First-principles data

| crystal | theory | first-neighbor distance to Co at the foot of the step [Å] | QTAIM charge at the foot of the step [e] | Hirshfeld local magnetic moment magnitude at the bottom of the step [Bohr magnetons] |
|---|---|---|---|---|
| one adsorbed Co atom at a B-type step (triangular, {111}-like step face) on Co(0001) | RPBE | 2.34 | 0.03 | 2.06 |